First-principles data

crystal, space group, case, method, remark, result
triclinic C₁₈H₄Cl₄As₄S₄, "P1̄, triclinic", -3% uniaxial strain along [001], HSE06+D3(BJ), -, theoretical E_g 1.48 eV
rhombohedral Sb₂AsTe, "R3̄m, rhombohedral", -, PET-OMat-S (machine-learned potential), -, ΔE_f 0.03 eV atom⁻¹
rhombohedral InGa₆Sb₄As₃, "R3m, rhombohedral", -, PET-OMat-S (machine-learned potential), -, bulk modulus B_0 46 GPa
monoclinic ScMnCl₅, "C2/c, monoclinic", -, HISS, -, hole effective mass (harmonic mean over directions) 1.991 m0; maximum spin magnetic moment on a single atom 4.550 Bohr magnetons
Li2ZnSiSe2Te2, C2, -, hybrid DFT (HSE06), -, theoretical E_g 2.32 eV
tetragonal AuPbTeF, "P4/nmm, tetragonal", -, BEEF-vdW, -, mean atomic volume 23.6 Å³/atom
tetragonal Y₅CSe₄, "I4/m, tetragonal", -, AM05, doubtful: it includes the strain energy of another functional's geometry, ΔE_f -1.56 eV atom⁻¹
rhombohedral TiSHCl, "R3m, rhombohedral", -1.6% biaxial strain in the (0001) plane, B1WC, -, theoretical E_g 2.28 eV
triclinic Sr₄Ca₄Mg₃Ag, "P1, triclinic", at 1 GPa, DFT (r2SCAN), "doubtful: the cells may differ in a second way, such as a distortion that only some of them made, so their differences needn't come from the stated change", density of states within about 0.4 eV of the Fermi energy 0.890 states/eV per atom
orthorhombic Ru₆Zn₅P, "Immm, orthorhombic", -, HISS, -, density of states within about 0.4 eV of the Fermi energy 0.628 states/eV per atom
NpSi3, P4/mmm, +2.4% biaxial strain in the (001) plane, DFT (r2SCAN), -, density of states within about 0.4 eV of the Fermi energy 0.673 states/eV per atom; maximum spin magnetic moment on a single atom 3.026 Bohr magnetons; E_strained − E_unstrained 13.17 meV/atom; mean in-plane normal stress in the tension-positive convention 5.216 GPa
triclinic C₈H₁₄O₆S₂, "P1̄, triclinic", -, HSE06+BSE, -, electron–hole binding energy of the lowest direct excitonic state 3.281 eV; excitation energy of the lowest-lying bright excitonic state 4.125 eV; BSE refractive index at 589 nm 1.737